Simulation summary

We ran SG4 on the Ba2Sr2P2O (1 0 0) surface in I4/mmm (film 9.6 angstroms in thickness) and found that its VBM depth below vacuum is 2.1 eV.
When a (100) film of Fr4OCl2 (about 14 Å thick (on the ordered crystal's own axes), with Cs for the outermost Fr) is calculated with r2SCAN meta-GGA, the VBM depth below vacuum is 2.1 eV.
When the (11-20) surface of corundum-type In2O3 in R-3c (11.0 Å film) is calculated with DFT (PBEsol), the VBM depth below vacuum is 6.7 eV. In the lab, In2O3 (Ia-3) shows an ionisation energy of 8.15 eV.
When the (100) surface of IrSiTe in P21/c (5.8 Å film) is calculated with revTPSS, the VBM depth below vacuum is 5.2 eV.
When the GaAl2P3 (10-10) surface in P31m (film 17.3 angstroms in thickness) is calculated with optB88-vdW, the VBM depth below vacuum is 5.9 eV.
When the K2Po (1 1 1) surface in Fm-3m (film 19.1 angstroms in thickness) is calculated with r2SCAN+D4, the VBM depth below vacuum is 3.6 eV.
We ran vdW-DF-cx on a sheet of ordered In0.5Ga0.5Se in P3m1 (N = 3 layers) (remark: doubtful) and found that its VBM depth below vacuum is 5.4 eV.
We ran HISS on a sheet of TiSnS3Se in Cm (N = 2 layers) (remark: doubtful) and found that its VBM depth below vacuum is 7.0 eV.
When the (11-20) surface of FrK2H3 in P-3m1 (8.3 Å film) is calculated with MS1, the VBM depth below vacuum is 3.5 eV.
We ran DFT (PBEsol) on the (010) surface of K2PbSSe in P21/m (6.5 Å film) and found that its VBM depth below vacuum is 3.9 eV.
When the ordered InAs0.2Sb0.8 (1 0 0) surface in I-4 (film 5.1 angstroms in thickness) is calculated with r2SCAN+D4, the VBM depth below vacuum is 4.6 eV.
We ran r2SCAN meta-GGA on the Li4SrBi2 (11-20) surface in R-3m (film 7.2 angstroms in thickness) and found that its VBM depth below vacuum is 4.0 eV.
We ran DFT-LDA on the Cs4RuO4 (0 1 0) surface in C2/m (film 13.2 angstroms in thickness) and found that its VBM depth below vacuum is 2.5 eV.
We ran SCAN+rVV10 on the GaMoO4F (0 0 1) surface in P4/nmm (film 8.0 angstroms in thickness) and found that its VBM depth below vacuum is 8.3 eV.
When the (010) surface of BeZn2S3 in Imm2 (21.9 Å film) is calculated with MGGAC, the VBM depth below vacuum is 6.6 eV.
We ran HSE06 hybrid DFT on the MgCdHgTe3 (0 1 0) surface in Cm (film 6.9 angstroms in thickness) and found that its VBM depth below vacuum is 5.8 eV.